DFT (PBEsol) gives the point defect V_As× in tetragonal InAl2NAs2 (#119) (cell size N_atoms = 30) a calculated highest occupied to lowest unoccupied eigenvalue gap of 0.000 eV.
HSE06 hybrid DFT predicts that the point defect Sr_Ta in 6H-Ba4Ta2O9 (#176) (1 out of 4) has a calculated highest occupied to lowest unoccupied eigenvalue gap of 1.646 eV, a net spin magnetic moment per cell of 3 μ_B and a largest on-site spin moment of 0.929 μ_B.
SOGGA11 gives the point defect Ti_Ga (site 3 of 3) in orthorhombic Ga3AlNAs3 (#25) (1 out of 12) a calculated highest occupied to lowest unoccupied eigenvalue gap of 0.000 eV.
DFT (PBEsol) predicts that Si substituting for Ga in SC16 GaAs (Pa-3) (1 in 32) has a calculated highest occupied to lowest unoccupied eigenvalue gap of 0.000 eV.
HSE06 hybrid DFT gives the point defect In_Cd (site 3 of 3) in orthorhombic Rb2Cd5As4 (#63) (1 out of 20) a calculated highest occupied to lowest unoccupied eigenvalue gap of 0.000 eV.
HSE06 hybrid DFT predicts that the point defect Y_In in inverse perovskite Ti3InN (1 out of 8) has a calculated highest occupied to lowest unoccupied eigenvalue gap of 0.000 eV.
SOGGA gives the point defect C_N (site 4 of 7) in rhombohedral ScGa3Al3N7 (#160) (C doping level: 14.3%) a calculated highest occupied to lowest unoccupied eigenvalue gap of 0.000 eV.
rVV10 predicts that triclinic InGa2TeSe2 (#1) has a calculated highest occupied to lowest unoccupied eigenvalue gap of 0.100 eV.
r²SCAN+rVV10 predicts that hexagonal InGaSTe (#187) has a calculated highest occupied to lowest unoccupied eigenvalue gap of 0.000 eV.
SCAN+rVV10 predicts that As substituting for Se in MgHg3Se2Te2 (Cmm2) (1 in 8) has a calculated highest occupied to lowest unoccupied eigenvalue gap of 0.000 eV.
M06-SX predicts that the point defect Sn_Ga (site 2 of 6) in trigonal Ga3P2As (#156) (1 out of 24) has a calculated highest occupied to lowest unoccupied eigenvalue gap of 0.000 eV.
DD-RSH-CAM predicts that the point defect Ti_Sc× (site 2 of 4) in monoclinic Sc4HfTiO10 (#8) (cell size N_atoms = 48) has a calculated highest occupied to lowest unoccupied eigenvalue gap of 3.528 eV, a net spin magnetic moment per cell of 1 μ_B and a largest on-site spin moment of 0.736 μ_B.